compound & space group & system & functional & result \\
\hline
Sc2MnFeSi2 & Pmc21 & transition: Néel & r2SCAN linear response, mean field & T_N^MFA (linear response) 790 K \\
TlFeS$_2$ & Ima2, no. 46 & transition: Néel & r2SCAN linear response, mean field & T_N^MFA (linear response) 1635 K \\
ZnCoMnTe$_3$ & Imm2, no. 44 & transition: Néel & r2SCAN linear response, mean field & T_N^MFA (linear response) 309 K \\
CsTcO(OH)F$_2$ & Pnma, no. 62 & transition: Néel & r2SCAN linear response & T_N^MFA (linear response) 980 K; paramagnetic Curie temperature θ$_p$ from linear-response theory -1046 K; magnon band width W$_{mag}$ (linear-response method) 195 meV; magnon velocity v$_m$ calculated by the linear-response method 80.9 km s⁻¹ \\
ZnCo$_4$O$_5$ & I$\bar{4}$m2, no. 119 & transition: Néel & PBE+U linear response, mean field & T_N^MFA (linear response) 153 K \\
CsMo$_2$F$_7$ & P4/mmm, no. 123 & - & r2SCAN linear response, mean field & T_N^MFA (linear response) 437 K \\
BaMnCl$_5$ & Pmmm, no. 47 & - & r2SCAN linear response, mean field & T_N^MFA (linear response) 270 K \\
CoFeF6 & P2/m & - & r2SCAN linear response, mean field & T_N^MFA (linear response) 781 K \\
SrSmFeO$_4$ & I4mm, no. 107 & - & r2SCAN linear response, mean field & T_N^MFA (linear response) 902 K \\
LiFeS2 & I-42d & - & r2SCAN linear response, mean field & T_N^MFA (linear response) 1508 K \\